Simulation summary

compound  symmetry  system  functional  remark  result
NiFeF4  Cmmm, #65  -  r2SCAN+U  -  maximum atomic magnetic moment μ_max 3.46 μ_B; saturation magnetic polarisation J_s 0.33 T; energy advantage of parallel spin alignment over the best alternative arrangement -18 meV per magnetic atom
MgCd2As2  P42/nmc  -  r2SCAN+rVV10  -  magnetic moment 0.00 μB/atom
ZnIn3As3Te  Cm, #8  -  r2SCAN+rVV10  -  volume per atom 28.1 Å^3/atom
Li2Mg2GeSe  R-3m  temperature: 300  Boltzmann equation in PET-MAD, on a structure that the potential relaxed and DFT didn't  -  average phonon thermal conductivity at 300 K from Boltzmann transport with an ML potential 4.57 W m-1 K-1; κ_ph at 300 K along the most thermally conductive direction, from the BTE using a machine learning potential (MLP) 4.69 W m-1 K-1; lowest principal lattice thermal conductivity (LTC) at 300 K from a phonon BTE calculation with a machine learning potential (MLP) 4.33 W m-1 K-1; κ_L,max/κ_L,min at 300 K (MLIP, BTE) 1.08; mean lattice contribution to the thermal conductivity at 300 K with all elements monoisotopic (Boltzmann equation, machine-learnt potential) 4.72 W m-1 K-1; mean relative phonon linewidth at 300 K (BTE, machine-learning potential) 2.17 %
Cs6Cr7Te10  Amm2, #38  -  DFT-r2SCAN  -  modulus of rigidity (G) 8 GPa; Young's modulus of elasticity 20 GPa
BaSr3Zn4Sn19  R3m, #160  -  DFT-HSE06  -  theoretical smallest direct gap 0.18 eV
ThSb2O7  Imma, #74  wavelength: 248, thickness: 2000, diameter: 80, bias: 5, gap: HSE06, bands: semilocal, electron mobility: 65, hole mobility: 2.8  HSE06, with r2SCAN's spin-orbit correction  with an input set by hand  theoretical bandgap of the photodiode absorber 3.57 eV
Ti2Ta2O9  Cmmm  -  DFT-r2SCAN  -  mass per unit volume 6.05 g/cm^3; ΔE vs. competing phases 17 meV/atom; cohesive energy (E_coh) 7.09 eV/atom
TlBa3Cu8Te2Se6  P4/mmm  (111) surface  DFT-r2SCAN  -  γ_surf 0.35 J/m²
Hf2CO  R-3m, #166  -  DFT-r2SCAN  -  theoretical band gap 0.00 eV
SrPt2AuO6  Cmmm, #65  spin-orbit: if heavy  the Boltzmann equation for a metal (on r2SCAN's electron-phonon coupling, with PBEsol's spin-orbit correction)  -  r2SCAN electron-phonon resistivity at 300 K, SOC-corrected where applicable 117.54 μΩ cm; phonon-limited resistivity along the most conductive direction at 300 K 62.05 μΩ cm; resistivity anisotropy ρ_max/ρ_min 4.68; r2SCAN electron mean free path at 300 K, including any spin-orbit correction 3.0 nm; Drude relaxation time at 300 K (r2SCAN, with any spin-orbit correction) 10.6 fs; ρ(300 K) for 8 nm × 8 nm wire (r2SCAN, SOC-corrected where applicable) 74.4 μΩ cm
ZnGa2GeO6  R3, #146  temperature: 300, bands: hse06, carriers: electrons, doping: 19  AMSET (r2SCAN's bands fitted to HSE06's, with spin-orbit coupling)  -  electron mobility at 300 K (AMSET) 276 cm² V⁻¹ s⁻¹; AMSET electron mobility along the second-best axis at 300 K 279 cm² V⁻¹ s⁻¹; fraction of electron scattering due to polar phonons in the pure crystal at 300 K 90 %; electron POP scattering rate at 300 K (undoped crystal) 21.6 per ps; AMSET-calculated mobility at 300 K for an electron concentration of 10¹⁹ cm⁻³ 189 cm² V⁻¹ s⁻¹; n-type electrical conductivity from AMSET at a carrier density of 10¹⁹ cm⁻³ and T = 300 K 302 S/cm
CoFeVO4  P41, #76  -  r2SCAN+U  -  maximum atomic magnetic moment μ_max 3.72 μ_B; saturation magnetic polarisation J_s 0.00 T; energy advantage of parallel spin alignment over the best alternative arrangement -149 meV per magnetic atom
nitrogen trifluoride  Pa-3, #205  -  a learned potential, harmonic, on a structure that the potential relaxed and DFT didn't  -  lowest Γ-point optical phonon frequency from a machine-learned potential (negative if imaginary) -16 cm⁻¹; highest zone-centre mode wavenumber from an ML force field neglecting LO/TO splitting 1053 cm⁻¹; lowest cell-doubling zone-boundary phonon frequency (MLIP, imaginary modes shown as negative) -7 cm⁻¹; upper limit of the phonon spectrum predicted by an ML potential 1053 cm⁻¹
NbWO2Cl4  Cm  -  DFT-r2SCAN  -  smallest eigenvalue of the plasma frequency tensor 0.07 eV; intermediate principal plasma energy normalized to the largest 0.14; solar absorptance of a flat surface 68 %; T_vis (daylight, 10 nm thick film) 94 %; localized surface plasmon resonance quality factor −ε_1/ε_2 at 633 nm 0.00; spectral reflectance at 633 nm 19 %
SnTe  P213  -  HSEsol  -  magnetic moment 0.00 μB/atom